Computed values

| crystal | system | functional | remark | adsorption energy for molecular (undissociated) adsorption, negative if favorable [eV] |
|---|---|---|---|---|
| amorphous SiO2 with 4.1 OH per nm² | tricarbonyl(trimethylenemethane)ruthenium adsorbed on a full inhibitor layer of acetic acid (bound by AcOH + OH* → C2H3O2* + H2O; 3.4 per nm²), less one molecule per cell,, 1.45 nm² cell | ωB97M-V//r2SCAN+rVV10 | not checked against measurements; one patch of a glass that a learned potential made; the slab has a lower form | -0.69 |